Computed values

| Formula | Symmetry | Functional | Permittivity at 633 nm (ε1) | Permittivity at 633 nm (ε2) |
|---|---|---|---|---|
| Nb2Fe5SiB2 | No. 127 | r2SCAN | 19 | 27 |
| Ca2Mg17 | No. 166 | r2SCAN | -26 | 15 |
| Ca3MgZn4 | No. 123 | r2SCAN | -9.0 | 10 |
| Sc2PdAl3 | P63/mmc | r2SCAN | -2.4 | 19 |
| Sr3Pt2Zn3 | Cmcm | r2SCAN | -3.6 | 12 |
| LaSbOSe2 | No. 129 | r²SCAN+rVV10 | 0.22 | 10 |
| MgPd2Al9 | I41/amd | r2SCAN | -19 | 32 |
| HfCu4Zn4 | No. 139 | r2SCAN | -5.8 | 24 |